Computed values

DFT (r2SCAN) predicts that HgGeCl6 (space group R-3) has an electron band mass of 0.43 m_e.